Compound	System	Functional	Remark	Segregation energy from its most stable site in bulk Cu (negative if bound) (most stable site) [eV]
Mn at the Σ7 (111) twist grain boundary in fcc Cu	0.86 solute atoms per nm²	RPBE	the same calculation in r2SCAN missed its lab check	-0.02